{"compound": "wurtzite gallium(III) nitride", "space_group": "P6_3mc", "system": "cadmium substituting for gallium adjacent to tin substituting for gallium, minimum-energy configuration at every charge state", "method": "HSEsol", "remark": "not checked against measurements", "lowest diagonal component of the elastic dipole tensor in its principal axes, for charge state +1 and a Fermi level at the valence band edge (positive if it swells the crystal) [eV]": 13.2, "intermediate principal value of the force dipole tensor (elastic dipole, positive for dilation of the crystal) in the +1 charge state, E_F at the valence band top [eV]": 22.0, "highest elastic dipole principal value for the defect with charge +1, Fermi level at the top of the valence band (expansion positive) [eV]": 22.7}
{"compound": "diamond cubic silicon", "space_group": "Fd-3m", "system": "zinc at a substitutional site adjacent to a nickel interstitial, minimum-energy configuration at every charge state", "method": "DD-r²SCAN", "lowest diagonal component of the elastic dipole tensor in its principal axes, for charge state -1 and a Fermi level at the valence band edge (positive if it swells the crystal) [eV]": -0.1, "intermediate principal value of the force dipole tensor (elastic dipole, positive for dilation of the crystal) in the -1 charge state, E_F at the valence band top [eV]": 5.1, "highest elastic dipole principal value for the defect with charge -1, Fermi level at the top of the valence band (expansion positive) [eV]": 8.1}